Calculated properties

| Compound | Symmetry | Theory | Remark | Energy of mixing ΔE<sub>mix</sub> (reference states: PbSnSSe and PbSnSTe, both in space group R-3m) [meV atom⁻¹] |
|---|---|---|---|---|
| Pb<sub>2</sub>Sn<sub>2</sub>S<sub>2</sub>TeSe | C2/m | HSE06 | doubtful: it includes the strain energy of another functional's geometry | 7.037 |